Formula; System; Theory; Remark; Result
a-In-Zn-O (cation ratio In:Zn = 1:2); "O atom (bonded to 1 In and 3 Zn; 2.63 Å from the defect) at an O vacancy with one H 2.9 Å away (charge -1; as H on metal; the missing O was bonded to 4 Zn; the metals nearest to the vacant site are Zn at 1.5 Å, Zn at 1.6 Å, Zn at 1.8 Å, Zn at 2.3 Å and Zn at 3.2 Å)"; LAK on r²SCAN geometries; "such values missed their lab check; a learned potential made the glass; it may ionize in a larger cell; metals trap two of the electrons, and in HSE06 such forms are almost never as stable as charge +1"; ¹⁷O QCC (C_Q) -3.89 MHz
melt-quenched amorphous InGaZnO4 (quench rate 3 K/ps); "O atom (bonded to 2 In and 1 Zn; 3.64 Å from the defect) at an O vacancy with one H 4.4 Å away (charge +1; as H on metal; the missing O was bonded to 2 Ga and 1 Zn; the metals nearest to the vacant site are Ga at 1.8 Å, Ga at 2.0 Å, Zn at 2.7 Å, Zn at 2.9 Å and Zn at 3.2 Å)"; HSE06 on r²SCAN geometries; "such values missed their lab check; a learned potential made the glass"; ¹⁷O QCC (C_Q) 4.93 MHz
amorphous In-Ga-Zn-O (In:Ga:Zn = 2:1:2); "O atom (bonded to 2 In and 1 Zn; 3.11 Å from the defect) at an O vacancy (charge 0; the missing O was bonded to 2 In and 1 Zn; nearest metals In at 1.7 Å, In at 1.9 Å, Zn at 2.0 Å, Zn at 2.9 Å and Ga at 3.6 Å)"; LAK on r²SCAN geometries; "such values missed their lab check; a learned potential made the glass"; ¹⁷O QCC (C_Q) 3.89 MHz
amorphous In-Zn oxide (In:Zn = 5:1); "O atom (bonded to 4 In; 2.84 Å from the defect) at interstitial H (charge +1; as a hydroxyl; nearest metals In at 2.6 Å, In at 2.6 Å, In at 2.6 Å, In at 2.8 Å and In at 3.4 Å)"; HSE06 on r²SCAN geometries; "such values missed their lab check; a learned potential made the glass; the sign means little, as η is near 1"; ¹⁷O QCC (C_Q) -2.93 MHz
amorphous In-Ga-Zn oxide (In:Ga:Zn = 2:1:3); O atom (bonded to 1 In, 1 Ga and 1 Zn at 1.81 to 2.09 Å), defect-free, quenched sample 5; LAK on r²SCAN geometries; "such values missed their lab check; a learned potential made the glass"; ¹⁷O QCC (C_Q) 3.89 MHz
amorphous In-Ga-Zn oxide (In:Ga:Zn = 1:3:6); "O atom (bonded to 1 Ga and 2 Zn; 3.46 Å from the defect) at an O vacancy holding two H (charge 0; as two H on metals; the missing O was bonded to 4 Zn; nearest metals Zn at 1.8 Å, Zn at 2.1 Å, Zn at 2.4 Å, Zn at 2.8 Å and Ga at 3.4 Å)"; r2SCAN; "such values missed their lab check; a learned potential made the glass"; "¹⁷O QCC (C_Q) 4.95 MHz; asymmetry ηQ of the quadrupole coupling tensor 0.41"
a-In-Zn-O (cation ratio In:Zn = 1:1); "O atom (bonded to 2 In and 1 Zn; 3.20 Å from the defect) at an O vacancy with one H 2.3 Å away (charge -1; as H on metal; the missing O was bonded to 1 In and 3 Zn; the metals nearest to the vacant site are In at 1.5 Å, Zn at 1.7 Å, Zn at 1.9 Å, Zn at 2.4 Å and Zn at 3.4 Å)"; LAK on r²SCAN geometries; "such values missed their lab check; a learned potential made the glass; it may ionize in a larger cell; metals trap two of the electrons, and in HSE06 such forms are almost never as stable as charge +1"; ¹⁷O QCC (C_Q) 3.44 MHz
a-In-Zn-O (cation ratio In:Zn = 2:1); "O atom (bonded to 3 In and 1 Zn; to 3 In and 2 Zn without the defect; 3.79 Å from the defect) at interstitial H (charge +1; as a hydroxyl; nearest metals In at 2.5 Å, In at 2.6 Å, Zn at 2.7 Å, In at 2.8 Å and Zn at 2.9 Å)"; HSE06 on r²SCAN geometries; "such values missed their lab check; a learned potential made the glass"; ¹⁷O QCC (C_Q) 1.85 MHz
a-Ga-Zn-O (cation ratio Ga:Zn = 1:5); "O atom (bonded to 4 Zn; 2.93 Å from the defect) at an O vacancy holding two H (charge 0; as two H on metals; the missing O was bonded to 4 Zn; nearest metals Zn at 1.6 Å, Zn at 2.1 Å, Zn at 2.1 Å, Zn at 2.7 Å and Zn at 3.5 Å)"; HSE06 on r²SCAN geometries; "such values missed their lab check; a learned potential made the glass; includes a lasting rearrangement of the glass"; ¹⁷O QCC (C_Q) -2.27 MHz
a-In-Ga-O (cation ratio In:Ga = 1:1); "O atom (bonded to 2 In and 2 Ga; 3.53 Å from the defect) at an O vacancy holding one H (charge +1; as H on metal; the missing O was bonded to 2 In and 2 Ga; nearest metals Ga at 2.1 Å, In at 2.2 Å, Ga at 2.4 Å, In at 2.9 Å and In at 3.4 Å)"; LAK on r²SCAN geometries; "such values missed their lab check; a learned potential made the glass; the structure isn't a minimum in HSE06"; ¹⁷O QCC (C_Q) -3.31 MHz
amorphous Ga-Zn oxide (Ga:Zn = 1:2); "O atom (bonded to 1 Ga and 2 Zn; 2.89 Å from the defect) at an O vacancy holding two H (charge +2; as one H on metal and a hydroxyl; the missing O was bonded to 1 Ga and 3 Zn; nearest metals Zn at 1.7 Å, Zn at 2.0 Å, Zn at 2.9 Å, Ga at 3.0 Å and Zn at 3.1 Å)"; HSE06 on r²SCAN geometries; "such values missed their lab check; a learned potential made the glass; includes a lasting rearrangement of the glass"; ¹⁷O QCC (C_Q) 5.51 MHz
amorphous Ga-Zn oxide (Ga:Zn = 1:1); O atom (bonded to 2 Ga and 1 Zn at 1.87 to 1.97 Å), defect-free, quenched sample 5; r²SCAN with semicore states; "such values missed their lab check; a learned potential made the glass"; ¹⁷O QCC (C_Q) 5.33 MHz